DFT results

Ga₄Sb₃P (space group P4̄3m, no. 215) by PBEsol → incompressibility 58 GPa